formula; space group; case; method; remark; result
KMgIrCl₆; P312; on the lattice of RbMgIrCl6; DD-r2SCANH; -; "absorption edge at α = 10 μm⁻¹ 5.798 eV; R(589 nm) 6.749 %; index of refraction n for 589 nm light 1.702; Im(ñ) at 589 nm 0.000; index of refraction n for 193 nm light 1.846; Im(ñ) at 193 nm 0.008"
Sn4Se5S3; Pm; -; rVV10; -; bulk modulus 33 GPa
NbSnO₄; Cmmm; -; HSE06; doubtful: it includes the strain energy of another functional's geometry; E_form -2.16 eV per atom
Y₆AsP₄Bi; C2/m; +1.6% uniaxial strain along [001], other dimensions held; HSE06; -; theoretical E_gap 0.00 eV